Computed values

r2SCAN meta-GGA predicts that ordered V2Ga0.5Al0.5 (P4/mmm) has a largest sphere-integrated spin magnetisation of 0.99 Bohr magnetons.